Calculated properties

RuSi15B8P8 (C2), (11-1) surface by r²SCAN (remark: may be polar) => surface energy 1.8 J/m2
Cu8Ti15WO40 (P1) by r²SCAN => shear modulus 56 GPa, Young's modulus 151 GPa
hexagonal calcium copper zinc phosphide Ca$_{4}$Cu$_{3}$Zn$_{2}$P$_{5}$ (No. 194) by r2SCAN+rVV10 => energy of formation -0.9 eV/atom
rhombohedral palladium germanide PdGe$_{64}$ (No. 166), point defect $\mathrm{P_{i}}$ by r²SCAN => volume that one added P atom takes up 22.6 Å³, change of the cell's net moment with one P atom added 0.00 μB
enargite-type Cu$_{3}$PS$_{4}$ by DD-RSH-CAM with spin-orbit coupling => calculated excess of the least direct gap over the band gap by DD-RSH-CAM 0.16 eV
HgCd2S3 (Cc) by derived from HSE06, and from the study of doping limits (r2SCAN+rVV10, against HSE06's band edges) => span between the two doping limits 1.84 eV
tetragonal NiPt$_{2}$Zn intermetallic (No. 123) by r²SCAN => volume 14 Å³/atom
monoclinic HgAg$_{2}$GeSe$_{2}$S$_{2}$ (No. 5), point defect $\mathrm{Ge_{Se}}$ by the study of a defect (r2SCAN+rVV10, against HSE06's band edges) => defect's formation energy in mid-gap, under the growth that favours it 1.23 eV
orthorhombic SiAsS (No. 52) by HSE => calculated band gap 3.0 eV
In2O3 (Pbcn) by r²SCAN => density 7.47 g/cm³, energy above competing phases 39 meV/atom, cohesive energy 4.48 eV/atom; vs experiment: In2O3 (Ia-3): cohesive energy 4.46 eV per atom (heats of formation); In2O3 (cubic, Ia-3): density 7.18 g/cm³ (298 K)
ε-InNi by r²SCAN => density 8.46 g/cm³, energy above competing phases -33 meV/atom, cohesive energy 3.75 eV/atom, states at Fermi level 0.42 per eV per atom
monoclinic strontium copper oxide Sr$_{4}$Cu$_{2}$O$_{7}$ (No. 14) by HSE => calculated least direct gap 2.31 eV, calculated band gap with spin-orbit coupling 2.18 eV